PBE0-D3(BJ)//ωB97X-D3(BJ) gives the reactant complex of the gas-phase reaction HfCp2Cl2 + Si(O)(OSiH3)2 → Hf(OSiCl(OSiH3)2)Cp2Cl (singlet; second reactant: a molecular model of a silanone, which is an Si=O; surface modeled: silica) (remark: not checked against measurements) an enthalpy at 298 K relative to the separated reactants of -81.5 kJ/mol.
r²SCAN-D4//ωB97X-D3(BJ) predicts that an intermediate of the gas-phase ligand exchange Ni(acac)2 + BH3 → NiH(acac) + BH2OC(CH3)(CHC(CH3)(O)) (triplet, with both the old and the new bonds; acac: acetylacetonate) (remark: not checked against measurements; a ground state's spin is unsure) has an enthalpy at 298 K relative to the separated reactants of -106.6 kJ/mol.
r²SCAN-D4//ωB97X-D3(BJ) predicts that the pre-reaction complex of the gas-phase protolysis CuCl + HCOOH → Cu(HCOO) + HCl (singlet) (remark: not checked against measurements) has an enthalpy at 298 K relative to the separated reactants of -144.7 kJ/mol.
ωB97M-V//ωB97X-D3(BJ) gives the complex between the products Nb(CH3)3Cl and HCl of the gas-phase Nb(CH3)3Cl2 + H abstraction reaction (doublet) (remark: not checked against measurements) an enthalpy at 298 K relative to the separated reactants of -66.1 kJ/mol.